Simulation summary

Task: estimate the transition-state theory on rev-vdW-DF2//r2SCAN+rVV10 result for the reaction H2O → OH* + H* (dissociative adsorption) on bare Ir(111) (1.02 nm² cell) (remark: r2SCAN+rVV10 missed its lab check on barriers).
Answer: common logarithm of the barrier-crossing frequency per free site, in s⁻¹, from the gas at 1 Torr and 100 °C -1.1, common logarithm of the barrier-crossing frequency per free site, in s⁻¹, from the gas at 1 Torr and 200 °C -0.4, common logarithm of the barrier-crossing frequency per free site, in s⁻¹, from the gas at 1 Torr and 300 °C 0.1, common logarithm of the barrier-crossing frequency per free site, in s⁻¹, from the gas at 1 Torr and 400 °C 0.5, log10 k (s⁻¹) for barrier crossing from the adsorbed state, 100 °C 3.2 and log10 k (s⁻¹) for barrier crossing from the adsorbed state, 200 °C 5.1

Q: What does r2SCAN meta-GGA give for RuAl intermetallic (Pm-3m) (under negative hydrostatic pressure) (remark: run without spin, though a magnetic state lies lower at the highest stress; past the first instability in r2SCAN)?
A: The hydrostatic stress σh (tension positive) at 12% average linear strain is 35.3 GPa, the hydrostatic stress σh (tension positive) at 14% average linear strain is 36.1 GPa, the hydrostatic stress σh (tension positive) at 16% average linear strain is 36.2 GPa, the hydrostatic stress σh (tension positive) at 18% average linear strain is 35.8 GPa and the hydrostatic stress σh (tension positive) at 20% average linear strain is 34.9 GPa.

Q: What does CCSD(T)//PBE0-D3(BJ) give for the gas-phase reaction Pt(PF3)4 → Pt(PF3)3 + PF3 (remark: not checked against measurements)?
A: The molar reaction enthalpy at 298 K is 111.8 kJ/mol.

Q: What does HSE06 on r2SCAN geometries give for an O atom (bonded to 2 In and 2 Zn; 3.12 Å from the defect) at an O vacancy (charge 0; the missing O was bonded to 1 In and 2 Ga; nearest metals Ga at 1.6 Å, Ga at 1.8 Å, In at 2.3 Å, Zn at 2.9 Å and Zn at 3.0 Å) in InGaZnO4 in the amorphous phase (remark: such values missed their lab check; a learned potential made the glass)?
A: The C_Q (e²qQ/h) of ¹⁷O is 2.12 MHz.

Task: estimate the r2SCAN+rVV10 result for P21/c ZrO2 with 12.5% of the cations replaced by Sn (relaxed lattice parameters and positions (zero stress), one Zr28Sn4O64 SQS, no configurational averaging) (remark: not checked against measurements).
Answer: bulk modulus (Voigt–Reuss–Hill average) 161 GPa and GH 83 GPa

Task: estimate the transition-state theory on HSE06-D3(BJ)//r2SCAN+rVV10 result for the reaction RuCpEt(CO)2 → Ru(C5H5)Et(CO)* + CO (RuCpEt(CO)2 = dicarbonyl(cyclopentadienyl)(ethyl)ruthenium) on native copper oxide modeled as Cu2O(100) with 5.6 bridging OH nm⁻² (1.43 nm² slab cell, gas phase at 10 Pa) (remark: r2SCAN+rVV10 missed its lab check on sticking probabilities; a lower path may exist; with estimated vibrations).
Answer: log10 of the surface reaction rate constant relative to the adsorbed state, k in s⁻¹, T = 250 °C -5.0

Q: What does r2SCAN-D4//ωB97X-D3(BJ) give for the gas-phase EI fragmentation pathway CF3CHF + e⁻ → CF3CF + H⁺ + 2e⁻ (parent molecule: 1,2,2,2-tetrafluoroethyl radical) (remark: not checked against measurements)?
A: The 0 K thermochemical limit for the reaction is 18.00 eV.

Q: What does r2SCAN ΔSCF give for a phosphorus atom occupying a nitrogen lattice site in beta-Si3N4 (charge +2, on the N site with 3 Si at 1.73 Å, atom: Si with 3 N at 1.69 to 1.71 Å and 1 P at 2.19 Å, 2.2 Å from the defect) (remark: such values missed their lab check; the frozen core may make Si's shifts 10 to 20% too large)?
A: The ΔEB(Si 2p) relative to the perfect crystal is 0.80 eV, the initial-state component of the silicon 2p XPS chemical shift, referenced to the defect-free host is 1.01 eV and the final-state relaxation contribution to the Si 2p BE shift from the perfect-lattice value is -0.21 eV.

Q: What does transition-state theory on HSE06-D3(BJ)//r2SCAN+rVV10 give for the reaction Co(CO)3(NO) → Co(CO)2(NO)* + CO on methylated a-SiO2 slab modeling SiOCH, bearing 2.8 Si-CH3 groups and 1.4 OH groups per nm² (1.45 nm² slab cell, gas phase at 10 Pa) (remark: r2SCAN+rVV10 missed its lab check on sticking probabilities; its electronic state is in doubt; one patch of a glass that a learned potential made; the slab may have a lower form)?
A: The Arrhenius activation energy of the surface reaction starting from the adsorbed state at 250 °C is 1.41 eV, the log10 of the surface reaction rate constant relative to the adsorbed state, k in s⁻¹, T = 250 °C is -0.1, the log10 of the back-reaction rate constant in s⁻¹ at 250 °C is 7.9 and the log10 of the reactive sticking coefficient at 250 °C is -12.6.

Task: estimate the r2SCAN meta-GGA result for an H at an O vacancy site in amorphous In Zn oxide with In and Zn in the atomic ratio 2:1 (q = 0, H–In = 1.82 and 2.01 Å, nearest O at 2.74 Å from H) (remark: a learned potential made the glass).
Answer: H Bader charge -0.45 e

Task: estimate the r2SCAN meta-GGA result for a cobalt interstitial defect in Ni2Al3 intermetallic (P-3m1) (remark: not checked against measurements; it's magnetic in only some functionals).
Answer: relative formation energy of Co (most stable site = 0) under extreme Ni-rich conditions, at which a native defect forms at no energy cost 0.00 eV, relative formation energy of Co (most stable site = 0) under extreme Al-rich conditions, at which a native defect forms at no energy cost 0.55 eV and formation energy relative to the most stable Co site, at the midpoint of the chemical potential range 0.06 eV

Q: What does scalar-relativistic ωB97M-V give for an isolated neutral Zn–Tl atom pair (lowest-energy state found, with respect to the isolated atoms) (remark: not checked against measurements)?
A: The interaction energy at a separation of 0.35 Å is 8463.5 eV, the interaction energy at a separation of 0.4 Å is 5806.2 eV, the interaction energy at a separation of 0.45 Å is 4108.6 eV, the interaction energy at a separation of 0.5 Å is 2950.8 eV, the interaction energy at a separation of 0.6 Å is 1554.7 eV and the interaction energy at a separation of 0.7 Å is 870.7 eV.